Computed values

DFT-r2SCAN predicts that Ti6SiC4 [Cmcm] has an ε_2 at 3 eV excluding the intraband (Drude) term of 16 and an ε_2 at 5 eV excluding the intraband (Drude) term of 10.
r²SCAN+SOC gives IrAgSrF6 [P-31c] a spin splitting ΔE_VB of 0.00 meV, a linear spin-splitting coefficient for holes of 0.00 eV Å, a conduction-band spin splitting Δ_c of 0.00 meV and a CB spin-splitting coefficient α of 0.00 eV Å.